When Al2Ga2In2Sb5As in P1 is calculated with DFT (LDA), the enthalpy of formation is -0.17 eV per atom. When W2NbSi6 in C222 is calculated with r2SCAN+rVV10, the enthalpy of formation is -0.36 eV per atom. We ran PET-MAD-S 1.6 (machine-learned potential) on AuAg2Li3At6 in P31m and found that its enthalpy of formation is -0.69 eV per atom. When AlZn2AgSeS3 in Cm is calculated with PET-MAD-S 1.6 (machine-learned potential), the enthalpy of formation is -0.92 eV per atom. We ran DFT-HSE06 on Ag4KCsRb2Te4 in C2/m and found that its enthalpy of formation is -0.77 eV per atom. When Ag2AcBSe4 in I222 is calculated with vdW-DF2, the enthalpy of formation is -0.72 eV per atom. We ran DFT-PBEsol on LaCN2F in Cmcm and found that its enthalpy of formation is -1.73 eV per atom. When Hg2Zn3S5 in R3m is calculated with PET-OMat-S (machine-learned potential), the enthalpy of formation is -0.50 eV per atom. We ran r2SCAN-L on Cu2Ge in Fm-3m and found that its enthalpy of formation is 0.16 eV per atom. When Ge2SSe3 in C2/m is calculated with r2SCAN+rVV10, the enthalpy of formation is -0.21 eV per atom. When TiHfGe2Si2 in C2 is calculated with DFT-r2SCAN, the enthalpy of formation is -0.42 eV per atom. When In4YP5 in I-4m2 is calculated with DFT-r2SCAN (remark: doubtful: two programs disagree under PBEsol), the enthalpy of formation is -0.53 eV per atom. When Bi2S2BrI in Pmm2 is calculated with r2SCAN+D3(BJ), the enthalpy of formation is -0.67 eV per atom. We ran DFT (LDA) on Y2H2SOSe2 in Pm and found that its enthalpy of formation is -1.72 eV per atom. We ran r2SCAN+D3(BJ) on GaCd2NaS4 in I-42m and found that its enthalpy of formation is -1.02 eV per atom. When CaLiIn5 in P4/mmm is calculated with vdW-DF (remark: doubtful: it includes the strain energy of another functional's geometry), the enthalpy of formation is -0.21 eV per atom.